First-principles data

## ScZn2CuO4 (P-3m1)
DD-r²SCANH with spin-orbit coupling results
energy by which the lowest direct gap exceeds the band gap with the DD-r2SCANH functional: 0.74 eV

## TiGaO3 (P1)
r²SCAN+U results
maximum local magnetic moment: 0.68 μB
magnetisation μ_0M: 0.00 T
ferromagnetic stabilization energy relative to the lowest competing magnetic order: -0.7 meV per magnetic atom

## Al8Bi23TlO48 (P1)
r²SCANh results
formation energy from the elements: -1.7 eV/atom

## V2O5 (C2/m)
r²SCAN+D4 results
area-weighted mean surface energy from the Wulff construction: 0.30 J/m²
area fraction of the dominant facet family in the Wulff shape: 47 %
Wulff shape flatness: 1.43
elongation of the crystal's equilibrium form: 2
Wulff crystal sphericity: 0.77
formation energy ΔE_f for a 5 nm crystallite: -2.419 eV/atom

## Sn6PrLa (P4/mmm)
DFT-r2SCAN results
mass density: 7.50 g/cm³
decomposition energy (negative if stable): 20 meV/atom
electronic DOS g(E_F): 0.63 per eV per atom

## ThCuBe (P63/mmc)
DFT-r2SCAN results
formation energy from the elements: 0.0 eV/atom

## Na3LiGa3Ge3O12(OH) (R3c)
DFT-r2SCAN results
STH binding energy: 1.00 eV
separation between the STH level and the top of the valence band: 2.13 eV

## Ho3Er2Se6 (C2/m)
r²SCAN+rVV10 results
shear modulus G: 46 GPa
elastic modulus: 114 GPa

## ZnTi2N (Cmcm), (1 3 0) face
DFT-r2SCAN results
surface energy γ: 2.0 J/m²

## Ta4MoFe (P4/mmm)
DFT-r2SCAN results
maximum local magnetic moment: 1.64 μB
magnetisation μ_0M: 0.00 T
abs((N_↑ − N_↓)/(N_↑ + N_↓)) at E_F: 0.00 %
ferromagnetic stabilization energy relative to the lowest competing magnetic order: -8 meV per magnetic atom

## TaSr2F9 (P-62m)
a learned potential, on a structure that the potential relaxed and DFT didn't results
volume after relaxation with a machine-learning interatomic potential instead of DFT: 12.28 A^3/atom
energy of formation ΔE_f from a machine-learned interatomic potential at the geometry optimized with that potential rather than DFT: -3.809 eV/atom
ML-potential decomposition energy (negative if stable, structure relaxed by the potential and not by DFT): 68 meV/atom

## Ti2B (Fm-3m)
DFT-r2SCAN results
remark: the magnetic order is undecided
maximum local magnetic moment: 0.35 μB
magnetisation μ_0M: 0.00 T
abs((N_↑ − N_↓)/(N_↑ + N_↓)) at E_F: 0.00 %
ferromagnetic stabilization energy relative to the lowest competing magnetic order: -4 meV per magnetic atom

## AgZnGaTe3 (Cm)
r²SCAN+rVV10 results
shear modulus G: 19 GPa
elastic modulus: 52 GPa

## Si8O17 (Imm2)
DFT-HSE06 results
theoretical E_gap: 3.5 eV

## potassium niobium oxide (P-1)
DFT-r2SCAN results
total magnetic moment per atom: 0.0 μB per atom

## TiV4O5 (I4/m)
r²SCAN+U results
mass density: 5.37 g/cm³
decomposition energy (negative if stable): 118 meV/atom

## KMo2(PO4)3 (Pbcn)
r²SCAN+U results
remark: the magnetic order is undecided
maximum local magnetic moment: 1.09 μB
magnetisation μ_0M: 0.00 T
ferromagnetic stabilization energy relative to the lowest competing magnetic order: 0.0 meV per magnetic atom

## coccinite (mercury(II) iodide), (1 1 1) face
r²SCAN+rVV10 results
surface energy γ: 0.2 J/m²

## NaAgAl2(CO3)2(OH)4 (C2/m)
r²SCAN+rVV10 results
bulk modulus B_0: 70 GPa

## CrAlO3 (R-3)
DFT-HSE06 results
formation energy from the elements: -2.7 eV/atom

## Bi2SeS2 (C2/m), (1 0 0) face
r²SCAN+D4 results
valence band maximum below the vacuum level: 5.9 eV

## HfPb2O4 (R-3m)
r²SCAN+U results
shear modulus G: 13 GPa
elastic modulus: 33 GPa

## Sn3Hg5La2 (Cmmm)
DFT-r2SCAN results
formation energy from the elements: -0.4 eV/atom

## Th2FrAs3 (P-3m1)
r²SCAN+rVV10 results
V/N: 33 A^3/atom

## V13S16 (P-1)
DFT-r2SCAN results
V/N: 16 A^3/atom

## V2InLi3O8 (P1)
DFT-r2SCAN results
V/N: 13 A^3/atom

## InPt (P6/mmm), (10-13) face
DFT-r2SCAN results
surface energy γ: 1.2 J/m²

## Ti11CuO24 (C222)
r²SCAN+U results
shear modulus G: 57 GPa
elastic modulus: 155 GPa

## Fe8Sm9Ge12O48 (P1)
r²SCAN+U results
remark: 4f moments left out; the magnetic order is undecided
total magnetic moment per atom: 0.0 μB per atom

## ScHfO4H (P21/c)
DFT-r2SCAN results
mass density: 6.85 g/cm³
cohesive energy E_c: 6.65 eV/atom

## GaInTl2Te4 (I-42m), (1 1 0) face
r²SCAN+rVV10 results
surface energy γ: 0.3 J/m²

## barium telluride (P-3m1)
r²SCAN+rVV10 results
shear modulus G: 17 GPa
elastic modulus: 44 GPa